Computed values

Compound	System	Functional	Remark	Stacking energy relative to AbA Ba [meV per unit cell]
bilayer of boron phosphide on WSSe (Se-W-S from the bottom) in AbA Cb stacking	stacking written from the bottom layer up, anion sites capitalized, lattice mismatch fully accommodated by strain	HSE06-D3(BJ) on r²SCAN+rVV10 geometries	not checked against measurements; sensitive to the layer spacing, which this method didn't relax	-35.38